r2SCAN meta-GGA gives As on Si's site next to a vacancy of Si in 4H-SiC in P63mc (on the hexagonal site of Si and the quasi-cubic site of Si, net spin 3 μB at charge 0 and 2 μB at charge -1, in a metastable form at charge -1) (remark: the same atoms are lower as another defect; the spin is unsure; such energies were too low in their lab check) a photon energy of vertical emission on electron capture at charge 0, if radiative of 0.83 eV, a vertical optical ionization energy, electron to the conduction band, initial charge state -1 of 1.35 eV, a vertical photoluminescence energy for hole capture at charge -1 of 1.26 eV and a vertical photoionisation energy for hole release from charge state 0 of 1.78 eV.
HSE06 hybrid DFT gives Ti on Hf's site next to interstitial N in monoclinic HfO2 in P21/c (net spin 0 μB at charge -1 and 1 μB at charge -2, in a metastable form at charge -2) (remark: one charge is never the lowest (negative U); the host also self-traps holes; such energies were too low in their lab check) a vertical photoluminescence energy for hole capture at charge -2 of 3.11 eV and a vertical photoionisation energy for hole release from charge state -1 of 5.23 eV.
HISS gives a substitutional Se impurity at the O site in cubic In2O3 (net spin 0 μB at charge +2 and 1 μB at charge +1) (remark: one charge is never the lowest (negative U); the host also self-traps holes; such values missed their lab check) a vertical photoluminescence energy for hole capture at charge +1 of 0.45 eV.
HSE06 hybrid DFT gives a pair made of a vacant O site and a substitutional Li impurity at the Ga site in beta-Ga2O3 (on the Ga site with 4 O neighbours at a mean 1.84 Å and the O site with 3 Ga neighbours at a mean 1.91 Å, net spin 2 μB at charge +2 and 1 μB at charge +1) (remark: such energies were too low in their lab check) a photon energy of vertical emission on electron capture at charge +2, if radiative of 2.32 eV.
r2SCAN meta-GGA gives Cr on Hf's site in HfZrO4 in Pc (net spin 2 μB at charge 0 and 3 μB at charge -1) (remark: such energies were too low in their lab check) a photon energy of vertical emission on electron capture at charge 0, if radiative of 1.97 eV and a vertical optical ionization energy, electron to the conduction band, initial charge state -1 of 4.15 eV.
HISS predicts that Zn on C's site in C in Fd-3m (net spin 3 μB at charge +1 and 2 μB at charge 0) (remark: the spin is unsure; such values missed their lab check) has a photon energy of vertical emission on electron capture at charge +1, if radiative of 4.59 eV, a vertical optical ionization energy, electron to the conduction band, initial charge state 0 of 5.00 eV, a vertical photoluminescence energy for hole capture at charge 0 of 1.02 eV and a vertical photoionisation energy for hole release from charge state +1 of 1.43 eV.
HSE06 hybrid DFT gives a N interstitial in monoclinic ZrO2 (net spin 1 μB at charge 0 and 0 μB at charge -1, in a metastable form at charge 0) (remark: one charge is never the lowest (negative U); such energies were too low in their lab check) a photon energy of vertical emission on electron capture at charge 0, if radiative of 1.27 eV and a vertical optical ionization energy, electron to the conduction band, initial charge state -1 of 4.31 eV.
HISS predicts that a pair made of a vacant In site and antisite Ga on the Zn sublattice in Ga1 In1 O4 Zn1 in P2/m (with its cations ordered, on the In site with 6 O neighbours at a mean 2.19 Å, net spin 2 μB at charge 0 and 1 μB at charge -1) (remark: one charge is never the lowest (negative U); the same atoms are lower as another defect; such values missed their lab check) has a photon energy of vertical emission on electron capture at charge 0, if radiative of 1.14 eV and a vertical photoionisation energy for hole release from charge state 0 of 2.90 eV.